DFT results

Nb2Cu3Al (P63/mmc) / r²SCAN / density of states within about 0.4 eV of the Fermi energy 0.779 states/eV per atom / near-E_F spin polarization -41.65 % / max. atomic spin moment m_s 0.631 μ_B
Pt2NiAgCu8 (P2/m), neutral C interstitial, 24-atom cell, from the pure elements / GGA-PBEsol / defect formation enthalpy ΔH_f 1.29 eV